Simulation summary

## rock-salt terbium monotelluride
r2SCAN results
density: 8.11 g/cm³
energy above competing phases: 34 meV/atom
states at Fermi level: 0.55 per eV per atom